## Th2Zn17-type Sm₂Fe₁₅Al₂ in #166, (101̄1) surface
DFT-r2SCAN results
work function: 3.67 eV

## monoclinic TiTe₃ in #11, (101̄) surface
r2SCAN+rVV10 results
work function: 4.59 eV

## orthorhombic FeSb₂ in #58, (001) surface
DFT-r2SCAN results
work function: 4.28 eV

## orthorhombic PrSn₂ in #65, (151) surface
r2SCAN+rVV10 results
work function: 3.57 eV

## hexagonal CaPt₂B in #180, (112̄0) surface
DFT-r2SCAN results
work function: 3.85 eV

## rhombohedral Hf₂NiAl₃ in #166, (112̄3) surface
DFT-r2SCAN results
work function: 4.10 eV

## tetragonal CoGa₄Al in #140, (211) surface, ISPIN = 1
DFT-r2SCAN results
work function: 4.32 eV

## tetragonal Ca₂Cu₆P₅ in #139, (107) surface
DFT-r2SCAN results
work function: 4.17 eV